First-principles data

Formula, Space group, System, Functional, Remark, Result
AgCu3Al12, Fmmm, "copper-site iron (next to 4 Ag and 8 Al), sublattice concentration 1/6", PBEsol+DMFT, -, maximum long-time d-shell magnetic moment in the paramagnetic phase 0.788 μB; highest instantaneous on-site magnetic moment of the d electrons 1.860 μB
L12 CrPt3, -, "chromium-site niobium, sublattice concentration 1/8", PBEsol+DMFT, -, maximum long-time d-shell magnetic moment in the paramagnetic phase 3.740 μB; highest instantaneous on-site magnetic moment of the d electrons 3.933 μB
CaMgRuH6, F-43m, -, PBEsol+DMFT, -, maximum long-time d-shell magnetic moment in the paramagnetic phase 0.039 μB; highest instantaneous on-site magnetic moment of the d electrons 1.202 μB
BaInCrF6, P3m1, "Zn substituting for In, 1 in 6", PBEsol+DMFT, -, maximum long-time d-shell magnetic moment in the paramagnetic phase 2.932 μB; highest instantaneous on-site magnetic moment of the d electrons 3.012 μB
Sc4Co15NiAl4, R3m, -, PBEsol+DMFT, -, maximum long-time d-shell magnetic moment in the paramagnetic phase 0.491 μB; highest instantaneous on-site magnetic moment of the d electrons 1.506 μB
Ti3Rh6FeCo2, C2/m, -, PBEsol+DMFT, not the ground state, maximum long-time d-shell magnetic moment in the paramagnetic phase 2.095 μB; highest instantaneous on-site magnetic moment of the d electrons 2.498 μB
Y2Ni2Sn, -, "(100)-cut slab, approximately 7 Å thick, indexed in the unit cell of the ordered structure", PBEsol+DMFT, -, maximum long-time d-shell magnetic moment in the paramagnetic phase 0.062 μB; highest instantaneous on-site magnetic moment of the d electrons 1.007 μB; mass enhancement factor 1.124
TaNi2Te3, P21/m, "atomically thin sheet, number of layers: 1", PBEsol+DMFT, -, maximum long-time d-shell magnetic moment in the paramagnetic phase 0.132 μB; highest instantaneous on-site magnetic moment of the d electrons 0.997 μB; mass enhancement factor 1.267
Ta4NbVN6, P-6, "neutral vanadium-on-tantalum antisite (site 1 of 3), simulation box of 36 atoms", PBEsol+DMFT, -, maximum long-time d-shell magnetic moment in the paramagnetic phase 0.145 μB; highest instantaneous on-site magnetic moment of the d electrons 1.724 μB
Mn3Fe2Co2 (11-20), R-3m, 4.8 Å thick layer, PBEsol+DMFT, -, maximum long-time d-shell magnetic moment in the paramagnetic phase 1.599 μB; highest instantaneous on-site magnetic moment of the d electrons 2.610 μB; mass enhancement factor 2.301
Ni4Zn (101), I4/m, 8.9 Å thick layer, PBEsol+DMFT, -, maximum long-time d-shell magnetic moment in the paramagnetic phase 0.539 μB; highest instantaneous on-site magnetic moment of the d electrons 1.011 μB; mass enhancement factor 2.496
VP4, C2/m, "(001) surface, 14.6 Å film", PBEsol+DMFT, -, maximum long-time d-shell magnetic moment in the paramagnetic phase 0.521 μB; highest instantaneous on-site magnetic moment of the d electrons 1.904 μB; mass enhancement factor 1.307